First-principles data

The reaction N-H* + Ru(EtCp)2 → N-Ru(EtCp)* + EtCpH (Ru(EtCp)2 = bis(ethylcyclopentadienyl)ruthenium) at a full inhibitor layer of benzotriazole (bound by benzotriazole + NH2* → C6H4N3* + NH3; 3.4 per nm²), less one molecule per cell, on a-Si3N4 slab terminated by NH2 (4.3 nm⁻²) and NH (4.3 nm⁻²) (surface cell area 1.16 nm², p = 10 Pa) was studied in transition-state theory on rev-vdW-DF2//r²SCAN+rVV10 (remark: not checked against measurements; its edge-sharing tetrahedra may be unusually reactive; one patch of a glass that a learned potential made; the slab has a lower form; with estimated vibrations), where its Arrhenius activation energy of the reaction from the adsorbed state (250 °C) equals 2.80 eV, its log10 of the rate constant of the reaction from the adsorbed state in s⁻¹ (250 °C) equals -14.1, its log10 of the reverse rate constant in s⁻¹ (250 °C) equals 6.1, its Arrhenius activation energy of desorption of the gaseous product (250 °C) equals 0.66 eV, its log10 of the rate constant of desorption of the gaseous product in s⁻¹ (250 °C) equals 12.1 and its log10 of the reaction probability per collision (250 °C) equals -24.3.
The reaction C5H13O2Si* + H2O → C5H14O3Si + H* at a full inhibitor layer of trimethoxy(propyl)silane (bound by Si(nPr)(OMe)3 + H* → SiC5H13O2* + CH4O; 2.8 per nm²) on a-SiO2 with an OH site density of 4.1 sites/nm² (surface cell area 1.45 nm², p = 10 Pa) was studied in transition-state theory on ωB97M-V//r²SCAN+rVV10 (remark: r2SCAN+rVV10 missed its lab check on layers' densities and losses; one patch of a glass that a learned potential made; the slab has a lower form), where its Arrhenius activation energy of the reaction from the adsorbed state (250 °C) equals 1.35 eV, its log10 of the rate constant of the reaction from the adsorbed state in s⁻¹ (250 °C) equals -1.6, its log10 of the reverse rate constant in s⁻¹ (250 °C) equals 4.0, its log10 of the rate constant of desorption of the gaseous product in s⁻¹ (250 °C) equals 12.5 and its log10 of the reaction probability per collision (250 °C) equals -14.6.
The reaction HfCp2Cl2 → C10H9Cl2Hf* + H* (by C-H scission; HfCp2Cl2 = dichlorobis(cyclopentadienyl)hafnium) at a full inhibitor layer of (dimethylamino)trimethylsilane (bound by SiMe3(NMe2) → SiC5H14N* + ½ H2; 1.9 per nm²) on bare Ru(0001) (1.57 nm² cell, gas at 10 Pa) was studied in transition-state theory on rev-vdW-DF2//r²SCAN+rVV10 (remark: not checked against measurements; an unconfirmed saddle; the inhibitors move aside, over an unknown barrier; with estimated vibrations), where its Arrhenius activation energy of the reaction from the adsorbed state (250 °C) equals 0.17 eV, its log10 of the rate constant of the reaction from the adsorbed state in s⁻¹ (250 °C) equals 10.6, its log10 of the reverse rate constant in s⁻¹ (250 °C) equals 7.5 and its log10 of the reaction probability per collision (250 °C) equals -3.4.
Within transition-state theory on optB88-vdW//r²SCAN+rVV10, the reaction Mo(CO)6 → Mo(CO)6* (between the inhibitors) at a full inhibitor layer of ethanol (bound by EtOH → C2H5O* + ½ H2; 6.7 per nm²) on clean tungsten (110) surface (surface cell area 1.48 nm², p = 10 Pa) (remark: not checked against measurements; from a constrained structure, not a true saddle; the inhibitors move aside, over an unknown barrier; the top may be a constrained point on the way into the layer; with estimated vibrations) is found to have a Arrhenius activation energy of the reaction from the adsorbed state (250 °C) of 2.78 eV, a log10 of the rate constant of the reaction from the adsorbed state in s⁻¹ (250 °C) of -16.4, a log10 of the reverse rate constant in s⁻¹ (250 °C) of -17.3 and a log10 of the reaction probability per collision (250 °C) of -28.7.
Within transition-state theory on optB88-vdW//r²SCAN+rVV10, the reaction [C2F3O2]* + Ru(tmm)(CO)3 → [C2F3O2]Ru(tmm)(CO)2* + CO (Ru(tmm)(CO)3 = tricarbonyl(trimethylenemethane)ruthenium) at a full inhibitor layer of CF3COOH (bound by CF3COOH → C2O2F3* + ½ H2; 6.1 per nm²) on clean copper (111) surface (surface cell area 1.48 nm², p = 10 Pa) (remark: not checked against measurements; a higher saddle may lie on the way; a spectator ligand has slipped on or left its metal; with estimated vibrations) is found to have a Arrhenius activation energy of the reaction from the adsorbed state (250 °C) of 2.41 eV, a log10 of the rate constant of the reaction from the adsorbed state in s⁻¹ (250 °C) of -10.1, a log10 of the reverse rate constant in s⁻¹ (250 °C) of 10.1 and a log10 of the reaction probability per collision (250 °C) of -24.6.
The reaction O-H* + Ru(EtCp)2 → O-Ru(EtCp)* + EtCpH (Ru(EtCp)2 = bis(ethylcyclopentadienyl)ruthenium) on hydroxylated (-111) surface of monoclinic ZrO2, with 4.5 bridging OH groups per nm² (surface cell area 1.33 nm², p = 10 Pa) was studied in transition-state theory on rev-vdW-DF2//r²SCAN+rVV10 (remark: this method missed its lab check on sticking probabilities), where its Arrhenius activation energy of the reaction from the adsorbed state (250 °C) equals 1.69 eV, its log10 of the rate constant of the reaction from the adsorbed state in s⁻¹ (250 °C) equals -4.3, its log10 of the reverse rate constant in s⁻¹ (250 °C) equals 8.9 and its log10 of the reaction probability per collision (250 °C) equals -14.8.
Within transition-state theory on optB88-vdW//r²SCAN+rVV10, the reaction O-H* + Ru(EtCp)(NC4H4) → O-Ru(EtCp)* + pyrrole (Ru(EtCp)(NC4H4) = (ethylcyclopentadienyl)(pyrrolyl)ruthenium) on a-HfO2 with an OH site density of 6.7 sites/nm² (surface cell area 1.19 nm², p = 10 Pa) (remark: r2SCAN+rVV10 missed its lab check on sticking probabilities; one patch of a glass that a learned potential made) is found to have a Arrhenius activation energy of the reaction from the adsorbed state (250 °C) of 1.52 eV, a log10 of the rate constant of the reaction from the adsorbed state in s⁻¹ (250 °C) of -2.3, a log10 of the reverse rate constant in s⁻¹ (250 °C) of 12.3 and a log10 of the reaction probability per collision (250 °C) of -4.4.
Within transition-state theory on optB88-vdW//r²SCAN+rVV10, the reaction O-H* + MoO2Cl2 → O-MoO2Cl* + HCl at a full inhibitor layer of chlorotrimethylsilane (bound by SiMe3Cl + H* → SiC3H9* + HCl; 2.7 per nm²), less one molecule per cell, on a-Al2O3 with an OH site density of 7.2 sites/nm² (surface cell area 1.11 nm², p = 10 Pa) (remark: not checked against measurements; one patch of a glass that a learned potential made; the slab has a lower form; with estimated vibrations) is found to have a Arrhenius activation energy of the reaction from the adsorbed state (400 °C) of 1.09 eV, a log10 of the rate constant of the reaction from the adsorbed state in s⁻¹ (400 °C) of 5.1, a log10 of the reverse rate constant in s⁻¹ (400 °C) of 8.0, a Arrhenius activation energy of desorption of the gaseous product (400 °C) of 0.39 eV, a log10 of the rate constant of desorption of the gaseous product in s⁻¹ (400 °C) of 12.7 and a log10 of the reaction probability per collision (400 °C) of -4.2.
Within transition-state theory on optB88-vdW//r²SCAN+rVV10, the reaction [C6H5N]H* + MoO2Br2 → [C6H5N]MoO2Br* + HBr at a full inhibitor layer of aniline (bound by aniline → C6H6N* + ½ H2; 2.6 per nm²) on clean molybdenum (110) surface (surface cell area 1.54 nm², p = 10 Pa) (remark: not checked against measurements; with estimated vibrations) is found to have a Arrhenius activation energy of the reaction from the adsorbed state (400 °C) of 1.43 eV, a log10 of the rate constant of the reaction from the adsorbed state in s⁻¹ (400 °C) of 2.5, a log10 of the reverse rate constant in s⁻¹ (400 °C) of 7.1, a log10 of the rate constant of desorption of the gaseous product in s⁻¹ (400 °C) of 13.1 and a log10 of the reaction probability per collision (400 °C) of -8.8.
The reaction Ru(EtCp)2 → C14H17Ru* + H* (by C-H scission, on the surface's metal atoms; Ru(EtCp)2 = bis(ethylcyclopentadienyl)ruthenium) at a full inhibitor layer of butanethiol (bound by BuSH → C4H9S* + ½ H2; 5.6 per nm²) on clean TiN(100) (surface cell area 1.78 nm², p = 10 Pa) was studied in transition-state theory on r²SCAN+rVV10 (remark: not checked against measurements; from a constrained structure, not a true saddle; its electronic state is in doubt; the inhibitors move aside, over an unknown barrier; the reference layer relaxed to a lower form; with estimated vibrations), where its Arrhenius activation energy of the reaction from the adsorbed state (250 °C) equals 4.08 eV, its log10 of the prefactor of the reaction from the adsorbed state in s⁻¹ (250 °C) equals 13.5 and its log10 of the rate constant of the reaction from the adsorbed state in s⁻¹ (250 °C) equals -25.8.